Computed values

Calculations on Ca5Ag (P4/mmm) with PET-OMAD-S (machine-learned potential) yield a shear modulus (VRH average) of 11.14 GPa, a Young's modulus E in the Hill approximation of 28.50 GPa, a C11 of 43.40 GPa, a C12 of 7.49 GPa, a C13 of 15.48 GPa and a C33 of 30.06 GPa.

With DFT-r2SCAN, we obtain for a (110)-oriented surface of zincblende BeO (8.1 Å film) a calculated direct band gap of 6.479 eV. As measured, bulk BeO (P63mc) has a band gap of 10.6 eV.

Calculations on Co3Ni5 (P2/m) with SevenNet-l3i5 (machine-learned potential) yield a K_0 of 215 GPa.

With DFT-PBEsol, we obtain for Ba2SrCaSe2S2 (P2/m) a K_0 of 47 GPa.

With DFT-r2SCAN, we obtain for a neutral hafnium antisite on the zinc site (site 1 of 3) in Hf4AuZn3 (Pmm2) (32-atom cell) an average DOS within approximately ±0.4 eV of the Fermi level of 0.809 states/eV per atom.

Calculations on a (001)-oriented surface of W3GaAl3Ge2 (C2) (6.7 Å film) with DFT-PBEsol yield a surface energy per unit area of 2.23 J/m2.

With DFT-r2SCAN, we obtain for the (010) surface of BaLaCuS3 (P21/m) (8.1 Å film) a CBM depth below vacuum of 2.44 eV.

Calculations on a (0001)-oriented surface of Ca2Mg4Zn (R-3m) (14.8 Å film) with HSEsol yield an average DOS within approximately ±0.2 eV of the Fermi level of 0.575 states/eV per atom.

Calculations on a substitutional tellurium impurity at the titanium site in CaTi2O4 (Cmcm) (1 in 12) with DFT-HSE06 (remark: doubtful: the cell isn't fully relaxed) yield a substitutional energy of 6.82 eV.

With PBEsol+DMFT, we obtain for the (100) surface of ScFeSi (P4/nmm) (7.8 Å film) a maximum dynamically screened moment of a d shell in the paramagnetic state of 0.675 μB, a maximum instantaneous local moment of a d shell of 1.802 μB and a m*/m_band of 1.449.

With r2SCAN+SOC, we obtain for a (100)-oriented surface of NbW2Mo4 (I4mm) (7.9 Å film) (remark: doubtful: it includes the strain energy of another functional's geometry) a surface energy per unit area of 3.75 J/m2.

With DFT-PBEsol, we obtain for a neutral manganese antisite on the copper site in TlCuMnSe2 (I-4m2) (25-atom cell) (remark: not the ground state; doubtful: the moment doesn't fit the electron count, so bands are partly filled on this k-mesh) a total spin magnetic moment of the cell of 27.27 μB and a highest spin magnetic moment among all atomic sites of 3.965 μB.

Calculations on a neutral aluminum-site vacancy (site 4 of 5) in Mo2NiAl9 (P1) (36-atom cell) with r2SCAN+rVV10 yield an average DOS within approximately ±0.4 eV of the Fermi level of 0.446 states/eV per atom.

With MS1, we obtain for a (100) slab of KNa2VSe4 (about 11 Å thick (on the ordered crystal's own axes)) a calculated E_g of 1.34 eV.

With SG4, we obtain for Pd3Te2Se2 (Cm) an average DOS within approximately ±0.4 eV of the Fermi level of 0.511 states/eV per atom.

With DFT-r2SCAN, we obtain for a neutral oxygen interstitial in Y3ZnAl2 (P4/mmm) (24-atom cell) a largest displacement of a host atom of 0.062 Å.

Calculations on a (11-20)-oriented surface of Eu2O2S (P-3m1) (3.8 Å film) with DFT-HSE06 (remark: doubtful: differences from other cells or methods may come from unequal k-meshes, smearings or other settings) yield a highest spin magnetic moment among all atomic sites of 5.941 μB.

Calculations on Sc2MoSi2 (P4/mbm) with r2SCAN+SOC yield an average DOS within approximately ±0.4 eV of the Fermi level of 0.567 states/eV per atom.

With DFT-r2SCAN, we obtain for MoIr3O8 (R-3) a cell length a of 6.953 Å and a unit-cell parameter c of 8.522 Å.

Calculations on a neutral native silver interstitial in Sr3NiAg (P-1) (30-atom cell) with DFT-HSE06 yield an average DOS within approximately ±0.4 eV of the Fermi level of 0.638 states/eV per atom.

With mBEEF, we obtain for a neutral lithium antisite on the sodium site in NaLiMnS2 (P1) (30-atom cell) a total spin magnetic moment of the cell of 0.000 μB and a highest spin magnetic moment among all atomic sites of 4.367 μB.

With DFT-r2SCAN, we obtain for Si13C (Imm2) a formation enthalpy of 0.09 eV/atom.

With DFT-PBEsol, we obtain for a substitutional tantalum impurity at the hafnium site (6-fold site) in Hf3Ge2 (P4/mbm) (4.17% Ta) an average DOS within approximately ±0.4 eV of the Fermi level of 0.633 states/eV per atom.

Calculations on La2SbO2 (I4/mmm) with OFR2 yield an average DOS within approximately ±0.2 eV of the Fermi level of 0.181 states/eV per atom.